Simulation summary

We ran r2SCAN ΔSCF on r2SCAN+rVV10 geometries on a P atom (in ClOP; bonded to O and Cl, and to 2 O of the surface) of the adsorbed product of the step O-H* + O-POCl2* → (O)2POCl* + HCl (earlier: POCl3 binds at O-H and loses Cl as HCl) on amorphous SiO<sub>2</sub> surface at a coverage of 4.1 OH per nm² (adsorption density 0.69 nm⁻²) (remark: not checked against measurements; one small patch, and a learned potential made the glass; the surface is metastable, as it has a lower form; the product may have lower forms) and found that its ΔBE(P 2p3/2) vs. P bonded to O and 3 Cl in POCl<sub>3</sub>(g) is -0.27 eV, its initial-state contribution to the P 2p3/2 XPS shift relative to P bonded to O and 3 Cl in the isolated POCl<sub>3</sub> molecule is 0.16 eV and its screening contribution to the P 2p3/2 CLS with respect to P bonded to O and 3 Cl in POCl<sub>3</sub>(g) is -0.43 eV.
When a P atom (bonded to 3 Cl, and to Ir of the surface) of intact adsorbed PCl3 on Ir(111)-(2×2) with 0.25 ML of O in fcc sites (adsorption density 0.98 nm⁻²) is calculated with r2SCAN ΔSCF on r2SCAN+rVV10 geometries (remark: not checked against measurements; at best metastable, as a reacted form is lower), the XPS chemical shift of P 2p3/2 vs. P bonded to 3 Cl in PCl<sub>3</sub>(g) (adsorbate-free surface work function added) is -1.77 eV, the phosphorus 2p3/2 chemical shift (initial-state part, relative to phosphorus bonded to 3 Cl in PCl<sub>3</sub> vapour, after adding the work function of the surface without adsorbates) is 1.34 eV and the final-state (FS) term of the P 2p3/2 CLS (ref. P bound to 3 Cl in PCl<sub>3</sub> gas, adsorbate-free surface WF added) is -3.11 eV.